| Compound | Symmetry | experimental value | Functional | Shear modulus [GPa] | Young's modulus [GPa] | Poisson ratio | Density [g/cm³] | Hydrostatic bulk modulus [GPa] | Universal anisotropy index |
|---|---|---|---|---|---|---|---|---|---|
| ordered CdSe0.25S0.75 | R3m | - | r²SCAN+rVV10 | 15.6 | 43.1 | 0.38 | 5.02 | 60.5 | 1.5 |
| ScHfV2O6 | P1 | - | r²SCAN+U | 82.8 | 217 | 0.31 | 6.20 | 189 | 0.12 |
| IrPtCuAl | F-43m | - | DFT-r2SCAN | 85.8 | 229 | 0.34 | 14.8 | 236 | 1.4 |
| RhPt2Cu | Cmmm | - | DFT-r2SCAN | 106 | 279 | 0.31 | 16.5 | 249 | 0.46 |
| MnCr2Te4 | Fd-3m | - | r²SCAN+rVV10 | 21.6 | 57.7 | 0.33 | 5.90 | 58.0 | 0.23 |
| YScPt4Si2 | Amm2 | - | DFT-r2SCAN | 74.4 | 196 | 0.32 | 12.1 | 175 | 0.77 |
| Zr6CuAs2 | P-62m | - | DFT-r2SCAN | 71.3 | 180 | 0.26 | 7.10 | 127 | 0.08 |
| Rh2Se | Cmcm | - | r²SCAN+rVV10 | 39.6 | 99.3 | 0.25 | 8.74 | 47.1 | 4.4 |
| VPd9Au2 | P4/mmm | - | DFT-r2SCAN | 51.3 | 140 | 0.37 | 12.8 | 177 | 1.6 |
| Hf2Ir3In2 | R-3m | - | DFT-r2SCAN | 62.5 | 167 | 0.34 | 14.7 | 169 | 0.38 |
| FeRu6Al5 | Immm | - | DFT-r2SCAN | 126 | 319 | 0.26 | 8.37 | 225 | 0.15 |
| In2CrF6 | P-1 | - | r²SCAN+U | 18.4 | 46.6 | 0.27 | 4.79 | 31.2 | 1.4 |
| V5W4Ru | P4/mmm | - | DFT-r2SCAN | 88.6 | 239 | 0.35 | 12.7 | 264 | 0.49 |
| DBTTF | Cc | - | r²SCAN+rVV10 | 6.0 | 15.3 | 0.28 | 1.65 | 10.9 | 3.8 |
| V3C | Pmmn | - | DFT-r2SCAN | 110 | 282 | 0.29 | 5.94 | 219 | 0.14 |
| CuTi3V2(PO4)6 | P1 | - | r²SCAN+U | 53.6 | 142 | 0.32 | 3.34 | 133 | 0.62 |
| niobium dioxide | I41/a | NbO2 (phase not stated): bulk modulus 236 GPa (298 K, adiabatic); NbO2 (tetragonal, I41/a): shear modulus 97.7 GPa (298 K, Hill average from single-crystal constants, ultrasonic pulse), Poisson's ratio 0.318 (298 K, Hill average from single-crystal constants, ultrasonic pulse), density 5.9 g/cm³ (theoretical density) | DFT-r2SCAN | 88.9 | 236 | 0.33 | 5.90 | 229 | 0.28 |
| HoPt2Si2 | P4/nmm | - | DFT-r2SCAN | 33.6 | 94.6 | 0.41 | 11.9 | 168 | 7.5 |
| LaRhGa5 | P4/mmm | - | DFT-r2SCAN | 52.9 | 132 | 0.24 | 7.21 | 86.0 | 0.10 |
| Ca2MgPt7P3 | I-4m2 | - | DFT-r2SCAN | 57.5 | 154 | 0.34 | 11.9 | 161 | 0.01 |
| MgGa6Al | P4/mmm | - | DFT-r2SCAN | 9.1 | 26.0 | 0.43 | 5.57 | 60.9 | 3.2 |
| CeY3S6 | P21/m | - | DFT-r2SCAN | 33.5 | 87.4 | 0.30 | 4.16 | 73.8 | 0.39 |
| MgHfCoRh | P4mm | - | DFT-r2SCAN | 70.3 | 177 | 0.26 | 9.78 | 123 | 0.17 |
| Ti5Zn2In | I4/mmm | - | DFT-r2SCAN | 58.8 | 150 | 0.27 | 5.98 | 110 | 1.7 |
| BaLaZn2 | P4/mmm | - | DFT-r2SCAN | 21.2 | 52.7 | 0.24 | 5.65 | 34.0 | 0.13 |
| NaP4N7 | C2/c | - | DFT-r2SCAN | 83.8 | 203 | 0.21 | 3.08 | 113 | 0.58 |
| CaLaIrO6 | P-31c | - | DFT-r2SCAN | 41.4 | 110 | 0.33 | 5.90 | 102 | 0.85 |
| Pt2PdGa | Fmmm | - | DFT-r2SCAN | 55.9 | 154 | 0.38 | 15.8 | 208 | 0.86 |
| La8P3Se4S | R-3m | - | r²SCAN+rVV10 | 43.1 | 109 | 0.27 | 5.84 | 77.3 | 1.6 |
| Sr2Pt4Al5 | Fmmm | - | DFT-r2SCAN | 24.9 | 67.8 | 0.36 | 7.89 | 74.9 | 2.1 |
| europium(II) selenide | Pm-3m | EuSe (cubic, Fm-3m): bulk modulus 48 GPa; EuSe (halite, Fm-3m): density 6.45 g/cm³ | r²SCAN+rVV10 | 21.4 | 56.7 | 0.32 | 7.53 | 53.9 | 7.6 |
| C11H10F2O2 | P-1 | - | r²SCAN+rVV10 | 4.5 | 11.9 | 0.34 | 1.52 | 10.6 | 3.1 |